Calculated properties

| Compound | Space group | System | Method | Remark | Result |
|---|---|---|---|---|---|
| Ba3Lu4O9 | No. 146 | - | DFT-HSE06 | - | HSE06 Fermi surface complexity factor for electrons 1; HSE06 electron effective mass along the lightest direction 0.37 m_0; largest principal electron effective mass (HSE06) 0.63 m_0; min[E_CB2(k) − E_CB1(k)] for k near the CBM (HSE06) 0.79 eV; assured HSE06 conduction-band complexity factor 1; assured m*_DOS,e (HSE06) 0.50 m_0 |
| Cu16GaB15Se32 (110) | No. 82 | - | DFT-r2SCAN | - | surface energy 0.29 J/m2 |
| Zr4GaN2 (130) | No. 63 | - | the study of adsorption in HSE06+D4 (starting from r²SCAN's structures) | - | hydrogen adsorption energy E_ads at the HSE06-D4 level -1.63 eV |
| Bi2CuO4 (001) | No. 130 | - | RPBE | on (001), next to Cu and O | dissociative adsorption barrier of gas-phase H2 (RPBE) 0.958 eV; RPBE transition-state energy for H2 dissociation 0.96 eV; final-state energy EFS for H2 dissociation (adjacent fragments, RPBE) 0.43 eV |
| Ti2SbS6 | No. 12 | - | r²SCAN+rVV10 | - | E_f -1.06 eV/atom |
| Y2Ti2Co15 | R-3m | (10-14) surface | DFT-r2SCAN | - | surface energy 2.25 J/m2 |
| GeTe | Pnma | (100) surface | r²SCAN+D4 | - | ionization potential 4.46 eV |
| Fe7Ga(PO4)8 | No. 1 | - | r²SCAN+U | - | mean atomic volume 15.7 Å³ per atom |
| CuTaO3 | No. 12 | - | HSEsol | - | E_f -2.23 eV/atom |
| stibioclaudetite (SbAsO3) | No. 14 | - | r²SCAN, of the electrons alone, at long wavelengths | - | n_max − n_min 0.137; refractive index (RI) 2.074 |
| SrCrO4 | No. 14 | - | an optimally tuned hybrid (PBE-based, with a spin-orbit correction) | - | computed energy difference ΔEg between the smallest direct and fundamental band gaps using the optimally tuned (OT) hybrid 0.03 eV |
| Li9AgCd2 | No. 2 | - | r²SCAN+rVV10 | - | total magnetic moment per atom 0.00 μB per atom |
| Pt3Bi4Te2 | No. 157 | - | DFT-PBEsol | - | mass per unit volume 11.92 g cm⁻³; energy relative to competing phases 23 meV per atom; D(EF) 0.42 per eV per atom |
| YCoZn11 | No. 12 | - | r²SCAN+rVV10 | - | Wulff shape elongation 1; flatness of the equilibrium crystal habit 1.058; area-weighted mean surface energy from the Wulff construction 1.46 J/m2; energy of formation of a 5 nm nanocrystal -0.030 eV/atom; equilibrium morphology sphericity 0.96 |
| Y16Rh15Sn (331) | No. 225 | - | DFT-r2SCAN | - | surface energy 1.35 J/m2 |
| Heusler LaCu2In | - | - | DFT-r2SCAN | - | total magnetic moment per atom 0.00 μB per atom |